Calculated properties

3R-S₂W (space group R3m), +0.5% [112̄0] uniaxial strain; GFN1-xTB (tight binding) (remark: doubtful: it relaxed to a cell whose proportions differ from the given one's by over 8%); strain energy Es: 0.260 meV/atom; σ (uniaxial, tension positive): 0.958 GPa